Simulation summary

Formula; System; Method; Remark; Result
elementary step H₂* → 2H* on Ru(0001) with a H precoverage of 13.8 × 10¹⁴ atoms/cm²; 1.02 nm² cell; r²SCAN+rVV10//rev-vdW-DF2; the same calculation in rev-vdW-DF2 missed its lab check on clean surfaces' barriers; "forward barrier E_a,fwd, referenced to the adsorbed reactant 0.00 eV; reverse activation barrier from the separately adsorbed products 0.80 eV; TS energy vs. gas-phase reactant -0.39 eV; change in transition-state energy from the clean surface, with both energies relative to the gas 0.28 eV"
the reaction Rh(acac)(CO)2* → Rh(CH3C(O)CHC(CH2)O)(CO)2* + H* on Rh(111) precovered with 5.1 O per nm²; 1.57 nm² cell, acac: acetylacetonate; rev-vdW-DF2; this method missed its lab check on clean surfaces' barriers; "forward barrier E_a,fwd, referenced to the adsorbed reactant 0.44 eV; TS energy vs. gas-phase reactant -2.11 eV; change in transition-state energy from the clean surface, with both energies relative to the gas 0.81 eV"
(CH₃)₃CN(ads) → CH₃C(CH₃)N(ads) + CH₃(ads) on hexagonal MoSi₂(101̄1) (Si termination); -; optB88-vdW//rev-vdW-DF2; the same calculation in rev-vdW-DF2 missed its lab check; forward barrier E_a,fwd, referenced to the adsorbed reactant 2.04 eV
reaction MoCpCl2* → MoCpCl* + Cl* on Mo(110); -; r²SCAN+rVV10//rev-vdW-DF2; "the same calculation in rev-vdW-DF2 missed its lab check; the saddle has no imaginary mode on a rigid slab; the saddle is mainly another motion than the bond's breaking"; forward barrier E_a,fwd, referenced to the adsorbed reactant 0.24 eV